crystal & case & functional & remark & IR intensity per cell with the field normal to the surface [km/mol] \\
\hline
hydroxylated (101) face of α-cristobalite SiO2 with 4.9 OH nm⁻² present as single silanols & band of the O-H stretch of OH bonded to Si (one mode per cell) at the reacting site before the step O-SiH2I* + H2O → O-SiH2(OH)* + HI (earlier: SiH2I2 binds at O-H and loses I as HI), 1.6 nm² cell & rev-vdW-DF2 & not checked against measurements & 33 \\